Simulation summary

Within PBEsol on r²SCAN geometries, Ti at an Zr site in a-Cu50Zr50 (mean over sites) (remark: not checked against measurements; a learned potential made the glass; only 1 site gave a value; sites were chosen for an easy hop of the host's atom) is found to have a binding energy to a neighbouring Zr vacancy (positive if they attract) of -0.28 eV.